Computed values

At the DFT (LDA) level, polar o-ZrO2 with 6.25% of the cations replaced by La and 1.56% of the O sites left vacant as compensation ((001) film with εxx = εyy = +2% in the film plane, one Zr30La2O63 SQS supercell, homogeneous reversal via space group Pbcm, O atoms traversing the cation planes) (remark: not checked against measurements) shows a ferroelectric switching energy barrier of 125.0 meV per formula unit, a total energy change on polarization reversal with the dopant configuration frozen of 5.1 meV per formula unit and a spontaneous polarization Ps (half the switched charge along c) of 67.0 μC/cm2.
At the transition-state theory on rev-vdW-DF2//r2SCAN+rVV10 level, the reaction N-H* + BEt3 → N-BEt2* + C2H6 (first ligand exchange) on (0001) surface of β-Si3N4 covered with NH2 (6.0 nm⁻²) and NH (6.0 nm⁻²) (cell area 1.50 nm²) (remark: r2SCAN+rVV10 missed its lab check on barriers) shows a decadic logarithm of the unimolecular rate constant (s⁻¹) for reaction of the adsorbed complex at 100 °C of -5.3, a decadic logarithm of the unimolecular rate constant (s⁻¹) for reaction of the adsorbed complex at 200 °C of -1.4, a decadic logarithm of the unimolecular rate constant (s⁻¹) for reaction of the adsorbed complex at 300 °C of 1.2 and a decadic logarithm of the unimolecular rate constant (s⁻¹) for reaction of the adsorbed complex at 400 °C of 3.0.
According to LAK on r2SCAN geometries, an O atom (bonded to 3 In and 1 Zn; 2.74 Å from the defect) at an O vacancy holding one H (charge -1; as H on metal; the missing O was bonded to 4 Zn; nearest metals Zn at 1.6 Å, Zn at 1.6 Å, Zn at 1.8 Å, Zn at 2.1 Å and Zn at 3.3 Å) in amorphous ternary oxide containing indium and zinc in a mole ratio of 1 to 2 (remark: such values missed their lab check; a learned potential made the glass; it may ionize in a larger cell; metals trap two of the electrons, and in HSE06 such forms are almost never as stable as charge +1) has a ¹⁷O quadrupolar coupling constant C_Q of -2.13 MHz.
According to r2SCAN molecular dynamics, the recoil ejection of Hf from the surface of rearranged form of bare monoclinic HfO2(001), then modified (O replaced by S: 11.4 per nm²) (kick along the outward normal to the Hf atom, which has 2 Hf-O and 5 Hf-S bonds to the surface and lies 1.36 Å below the highest atom, 1.06 nm² cell at 0 K, one trajectory after a recoil of 21.3 eV, the departing fragment being the kicked atoms with any ligands that hung on them, less any that have broken away) has an E_kin,n of the outgoing fragment at 89.97 fs of 7.94 eV, an E_kin,n of the outgoing fragment at 108.99 fs of 5.77 eV, an E_kin,n of the outgoing fragment at 129.56 fs of 4.36 eV, an E_kin,n of the outgoing fragment at 161.64 fs of 0.68 eV, an E_kin,n of the outgoing fragment at 260.75 fs of 0.65 eV and an E_kin,n of the outgoing fragment at 319.02 fs of 1.47 eV.
At the DFT-HSE06 level, the V_O-V_Ge complex in quartz-type GeO2 (charge +1, spin 1/2, about C1 symmetry, nucleus: Ge with 4 O at 1.74 to 1.77 Å, 1.77 Å from the atom with the most spin) (remark: the isotropic part lacks core polarization) shows a ⁷³Ge isotropic HF parameter a of 26.9 MHz and a uniaxial part (A∥ − A_iso)/2 of the Ge-73 hyperfine tensor of -0.63 MHz.
At the BEEF-vdW on rev-vdW-DF2 geometries level, an ordered monolayer of the carboxylic acid C7HF5O2 (R-COOH → RCOO* + ½ H2, R = pentafluorophenyl) on adsorbate-free NiAl(110) (remark: not checked against measurements; a small difference, which magnifies errors) shows an incremental reaction energy per added molecule (2.89 → 3.46 nm⁻², negative if exothermic) of -2.2 eV and an incremental reaction energy per added molecule (3.46 → 4.33 nm⁻², negative if exothermic) of -1.5 eV.
According to r2SCAN+rVV10//rev-vdW-DF2, the reaction CH3C(O)2CHC(CH3)O* + O* → CH3C(O)2CHC(CH2)O* + OH* on the Ir(100) surface (remark: not checked against measurements) has a reaction energy with each species adsorbed separately of -0.86 eV.
According to optB88-vdW//rev-vdW-DF2, adsorbed AlHCl2 on θ-CuAl2(101) with mixed Al/Cu termination (remark: the same calculation in rev-vdW-DF2 missed its lab check on binding energies) has a harmonic-oscillator adsorption free energy at 10 Pa, 200 °C of -0.15 eV, a harmonic-oscillator adsorption free energy at 10 Pa, 300 °C of 0.11 eV and a harmonic-oscillator adsorption free energy at 10 Pa, 400 °C of 0.36 eV.
According to rev-vdW-DF2, an ordered monolayer of the amine C10H6F17N (R-NH2 → RNH2*, R = 1H,1H,2H,2H-perfluorodecyl) on bare hexagonal La2O3(0001) (3.74 molecules per nm², 2 per cell) (remark: this kind of calculation missed its lab check; such changes were mostly too negative) has a Φ_coated − Φ_uncoated (step in E_vac at zero band bending) of -0.36 eV.
At the RPBE + transition-state theory with a kT/h prefactor level, Si DB with Si_2O backbonding near the HfO2/Si(001) interface (0.6 Å into the Si from interface 2, the lower (001) face of Si against HfO2, total charge 0, reaction: Si-H + HF → Si-F + H2) (remark: one path at one site in one model; not checked against measurements) shows a log10(kf/s⁻¹) with zero-point energy correction at 125 °C of 2.7, a log10(kf/s⁻¹) with zero-point energy correction at 400 °C of 7.1, a log10(k_rev/s⁻¹) with zero-point energy correction at 125 °C of -14.5 and a log10(k_rev/s⁻¹) with zero-point energy correction at 400 °C of -3.1.
According to rev-vdW-DF2, N2H4* on Rh(111) with C5H5 preadsorbed at 1.9 nm⁻² (supercell area of 1.57 nm²) (remark: this method missed its lab check on clean surfaces) has an Ead (negative = bound) of -1.21 eV.
According to DLPNO-CCSD(T)/CBS//B3LYP-D4 plus ωB97M-V/SMD solvation, H2O2/F⁻ oxidation of the Si-Si bond in the silicon cluster model SiHF2-SiH3, in water (microsolvated by 3 additional waters, 1 M etchant with its components preassociated, oxidation via a stepwise route) (remark: this method missed its lab check; the change with temperature is unreliable) has a per-bond log10 TST rate (rate in s⁻¹) for 1 M preassociated etchant at T = 80 °C of 3.1.
At the RPBE level, a single Mg adatom at an A step (with a square microfacet) of Hf(0001) (remark: the same calculation in r2SCAN+rVV10 missed its lab check on metal adatoms; the slab's magnetism may be an artefact) shows a step-foot adsorption energy, E_ads = E(slab+atom) − E(slab) − E(atom) of -1.910 eV.
At the r2SCAN + harmonic transition-state theory level, a Ga dangling bond (backed by three As) near the interface of HfO2 on GaAs(110) (1.0 Å into the GaAs from interface 1, the upper (110) face of GaAs against HfO2, total charge +1, reaction: Ga-H → bare Ga + H in a nearby bond) (remark: one path at one site in one model; the bonds that change differ from those named; only H's modes are counted, with one too many at the saddle; no tunnelling; not checked against measurements) shows a hydrogen/deuterium rate ratio of the back reaction at 125 °C of 1.1 and a hydrogen/deuterium rate ratio of the back reaction at 400 °C of 1.0.
According to RPBE on r2SCAN+rVV10 geometries, a zero-bias MIM junction of FE HfO2(111) (Pca2_1) with Ru(0001) on both sides (6 cation planes thick, hcp Ru strained to fit the film, abrupt single-domain model, polarization counted from cubic fluorite, polarized from bottom to top, with one O vacancy just under cation plane 2 from the bottom (by its place in the cubic fluorite), on a site that is threefold in the bulk, one per 45 Å², neutral cell) (remark: not checked against measurements; includes a local reversal of the film's polarization; the defect may be spread over several sites; includes a slide or shear of the stack) has an uncorrected E_form per vacancy with μ set by O2 at 0 K of 4.44 eV.
According to r2SCAN+rVV10, the reaction Si-O + NH3 → Si-NH2 + H-O of one molecule with one Si-O bond in amorphous ZrSiO4 (at one 1.68 Å bond picked as typical, with the attacked Si bonded to 4 O, and the leaving O to 2 Si and 1 Zr at angles of 87° and 123° to the bond, in the product) (remark: a learned potential made the glass; other bonds change too) has a Si(attacked)–O(leaving) distance of 2.92 angstrom, a Si–N_mol distance at the attacked Si of 1.83 angstrom, a distance between the N of the molecule and the transferred H of 2.93 angstrom and an O···H distance (leaving atom to transferred atom) of 1.01 angstrom.